DFT results

compound  symmetry  case  method  remark  result
Fe3Co5  R-3m  Ga substituting for Co (next to 8 Co), 1 in 20  PBEsol  doubtful  total magnetic moment per cell 64.02 μ_B
Au1 Pd4 Sn1  C2/m  (110)-oriented surface, 10.7 Å thick film  HSE06  -  vacuum work function 4.7 eV
AgBiOSe  P4/nmm  (101) surface, 11.0 Å film  HSEsol+SOC  -  E_vac − E_CBM 4.6 eV
BaAg3In  I4mm  (100) surface, 10.0 Å film  HSE06  -  vacuum work function 3.3 eV
Br4 K2 Sn1  C2/m  (100)-oriented surface, 18.6 Å thick film  optB88-vdW  -  IP 5.2 eV
As4 B1 Ga7 Sb4  Amm2  Fe on the Ga site (site 3 of 5), 1/14 substitution  r2SCAN  -  ΔE_sub 1.6 eV
WMoS3Se  P-3m1  P substituting for Se, 1 in 6  HSE06+D3(BJ)  doubtful: it includes the strain energy of another functional's geometry  ΔE_sub 1.5 eV
Al6 Co2 Ni3 Pt1  P2/m  (100)-oriented surface, 18.3 Å thick film  HSE06  doubtful: it includes the strain energy of another functional's geometry  E_surf 1.9 J/m²
Hf1 S2 Se2 Ta1  -  Sb on the Hf site in a sheet, 1/6 substitution  vdW-DF3-opt1  doubtful  vacuum work function 5.1 eV
Zr2TaTe6  C2/m  -  HSE06+D3(BJ)  -  ΔEf -0.8 eV atom⁻¹
Li2CaBr4  C2/m  (110) surface, 4.0 Å film  HSE06  -  calculated energy gap 5.4 eV
WMo3S4Se4  P-6m2  neutral Se-on-Mo antisite (next to 6 S), 36-atom cell  TM  doubtful  total magnetic moment per cell 0.115 μ_B; largest on-site spin moment 0.042 μ_B